DFT results

At the r2SCAN level, monoclinic Na2CrZr2Se6 (C2/m) shows an electron effective mass of 1.10 electron masses.

According to r2SCAN, Li5NpN4 (Immm) has an electron effective mass of 4.80 electron masses.

At the r2SCAN+U+rVV10 level, Na4FeI6F (F-43m) shows an electron effective mass of 1.80 electron masses.

At the r2SCAN+rVV10 level, tetragonal MgInGaSe4 (I-4) shows an electron effective mass of 0.22 electron masses.

According to r2SCAN+rVV10, orthorhombic BeHCl (Cmc2_1) has an electron effective mass of 0.90 electron masses.

At the r2SCAN level, rhombohedral iridium(III) sulfide (R-3c) shows an electron effective mass of 1.40 electron masses.

According to r2SCAN+rVV10, orthorhombic Ba2AgGaSe5 (Cmc2_1) has an electron effective mass of 0.52 electron masses.

According to r2SCAN+rVV10, monoclinic CsThSe2Cl (P2_1/m) has an electron effective mass of 1.00 electron masses.